DFT results

rhombohedral FrCmTe2 [No. 166] by r2SCAN+rVV10 -> atomic volume 41.1 Å³ per atom
cubic Sc6In2CN [No. 225] by r2SCAN meta-GGA -> modulus of rigidity (G) 89.4 GPa, modulus of elasticity in tension 211 GPa, Poisson's ratio (μ) 0.18, crystal density 4.79 g/cm3, inverse volume compressibility 109 GPa, Ranganathan–Ostoja-Starzewski anisotropy index 0.00
tetragonal MgNiGe [No. 139] by r2SCAN meta-GGA -> real part ε1 of the complex permittivity for 633 nm light -1.8, absorptive part ε2 of the complex permittivity for 633 nm light 13
Cu2AuSbS4 [I-42m] by r2SCAN meta-GGA -> formation energy -0.18 eV atom⁻¹
triclinic C15H13BrO4 [No. 2] by r2SCAN+rVV10 shifted to the HSE06 gap -> long-wavelength refractive index 1.74, high-frequency relative permittivity 3.03, refractive index at a wavelength of 589 nm 1.77, long-wavelength refractive-index anisotropy 0.255, birefringence (λ = 589 nm) 0.285, constringence 31
tetragonal BPSe4 [No. 82] by r2SCAN meta-GGA -> ab-plane hole mass 0.71 m₀, c-axis hole effective mass 0.34 m₀
trigonal CuScS2 [No. 156] by r2SCAN meta-GGA -> electron density-of-states effective mass 2.2 m₀, effective conduction band density of states (300 K) 8.3e+19 per cm³, energy offset of the second conduction band from the first 1.48 eV, hole effective mass 0.81 m₀, density-of-states mass md* for holes 1.3 m₀, VB effective density of states at 300 K 3.9e+19 per cm³
La5Bi [Cmmm] by r2SCAN meta-GGA -> net magnetization 0.01 μ_B/atom
cubic LiRhH3 [No. 221] by r2SCAN meta-GGA -> main component Vzz of the EFG tensor at Li 0.00 ×10²¹ V/m², main component Vzz of the EFG tensor at Rh 0.00 ×10²¹ V/m², main component Vzz of the EFG tensor at H 1.62 ×10²¹ V/m², asymmetry parameter η of the H EFG tensor 0.00, size of the H NMR quadrupolar coupling CQ 0.112 MHz, maximum hydrogen nuclear quadrupole resonance (NQR) frequency 0.084 MHz
orthorhombic MgIn2Sn5 [No. 44], 119Sn Mössbauer parameters by r2SCAN meta-GGA -> mean isomer shift δ with respect to CaSnO3 or SnO2 2.82 mm/s
orthorhombic RhPt3Zn [No. 63] by r2SCAN meta-GGA -> C11 320 GPa, C12 193 GPa, C13 222 GPa, C22 315 GPa, C23 193 GPa, C33 318 GPa
LiOsO3 [R-3c] by r2SCAN meta-GGA -> energy above the hull (EAH) 7 meV atom⁻¹, cohesion energy 5.15 eV atom⁻¹, crystal density 8.25 g/cm3, ΔEf with SOC -1.516 eV atom⁻¹
C4H10Cl2S2Zn [P21/c] by r2SCAN+rVV10 -> electron effective mass m* 3.50 m₀
monoclinic SrPd2Bi2 [No. 11] by HSE06 hybrid DFT -> calculated SOC-corrected band gap 0.00 eV [experiment: SrPd2Bi2 (CaBe2Ge2 type, P4/nmm): band gap = 0 eV (a metal, no gap)]
MgIrIn [Fddd] by r2SCAN meta-GGA -> size of the In NMR quadrupolar coupling CQ 467 MHz, maximum indium nuclear quadrupole resonance (NQR) frequency 73.5 MHz
monoclinic Co2Sn3 [No. 15] by r2SCAN meta-GGA (remark: metallic, and in good metals electrons carry most of the heat) -> bulk-to-shear modulus ratio 2.01, longitudinal wave speed cL 4.26 km/s, transverse speed of sound 2.33 km/s, Debye sound velocity vD 2.60 km/s, T_Debye 290 K, theoretical minimum κL 0.70 W/mK
triclinic Pr3CBr5 [No. 2] by r2SCAN+rVV10 -> C45 3.6 GPa, C46 -2.5 GPa, C56 0.8 GPa
tetragonal YZr2Ag [No. 99] by r2SCAN meta-GGA -> CIELAB lightness L* 81, CIELAB a* 2, CIE b* 6, CIE 1976 a,b chroma 6
tetragonal DyRu4B4 [No. 142] by r2SCAN meta-GGA -> absorption cross section per unit volume of a small sphere in water from 400 to 700 nm 11 μm²/μm³, absorption cross section per unit volume of a small sphere in water from 700 to 1350 nm 3.4 μm²/μm³
tetragonal CaPdGaGe2 [No. 119] by r2SCAN meta-GGA -> formation energy -0.55 eV atom⁻¹
CaMg4Ag [Pmma] by r2SCAN meta-GGA -> Ca 3d projected DOS at the Fermi level (states/eV per Ca atom) 0.68, Ag 4d projected DOS at the Fermi level (states/eV per Ag atom) 0.022
monoclinic YZr5N4 [No. 12] by r2SCAN meta-GGA -> C11 343 GPa, C12 104 GPa, C13 114 GPa, C22 352 GPa, C23 83.9 GPa, C33 307 GPa
rhombohedral potassium magnesium vanadate [No. 148] by r2SCAN meta-GGA -> main component Vzz of the EFG tensor at K -2.63 ×10²¹ V/m², asymmetry parameter η of the K EFG tensor 0.00, size of the K NMR quadrupolar coupling CQ 3.83 MHz, maximum potassium nuclear quadrupole resonance (NQR) frequency 1.92 MHz, main component Vzz of the EFG tensor at Mg 0.016 ×10²¹ V/m², asymmetry parameter η of the Mg EFG tensor 0.00
tetragonal ErTi2Ga4 [No. 139] by r2SCAN meta-GGA -> modulus of rigidity (G) 64.4 GPa, modulus of elasticity in tension 160 GPa, Poisson's ratio (μ) 0.24, crystal density 7.37 g/cm3, inverse volume compressibility 104 GPa, Ranganathan–Ostoja-Starzewski anisotropy index 0.37 [experiment: density = 7.32 g/cm³ (YbMo2Al4 type, X-ray density, powder diffraction)]
ZrCu6Ga6 [Immm] by r2SCAN meta-GGA -> atomic volume 13.9 Å³ per atom
orthorhombic perovskite SrNbO3 by r2SCAN meta-GGA -> width of the energy range where the principal components of Re ε differ in sign 0.00 eV, mean imaginary part of the interband dielectric function from 800 to 2500 nm 0.31
tetragonal Cu5AuGa2 [No. 139] by r2SCAN meta-GGA -> reflectance at 450 nm 59 %, reflectance at 550 nm 70 %, reflectance at 633 nm 69 %, reflectance at 650 nm 69 %
tetragonal Na6HfO5 [No. 107] by r2SCAN + SOC -> r2SCAN band gap with spin-orbit coupling 3.13 eV
monoclinic NiS3O9 [No. 9] by r2SCAN+U -> C44 17.3 GPa, C55 23.2 GPa, C66 7.4 GPa, C15 -1.8 GPa, C25 -3.2 GPa, C35 6.7 GPa
hexagonal YNiP [No. 194] by r2SCAN meta-GGA -> unscreened free-electron (Drude) plasma energy 3.68 eV, lowest of the three principal unscreened plasma energies 3.01 eV, ħω of the lowest plasmon 17.35 eV, plasmonic quality factor −ε1/ε2 at 633 nm 0.10, absorptance averaged over the solar spectrum in the opaque limit 54 %, visible light transmission (VLT) through a 10 nm film 45 %
monoclinic Sc2VO5 [No. 5] by r2SCAN+U -> C44 73.2 GPa, C55 85.9 GPa, C66 52.2 GPa, C15 -15.5 GPa, C25 4.0 GPa, C35 24.3 GPa
rhombohedral Pd12Cu6Ga [No. 148] by r2SCAN meta-GGA -> number of electrons in occupied 4p states per Ga atom 2.1, EF-referenced center of mass of the occupied Ga 4p partial DOS -3.90 eV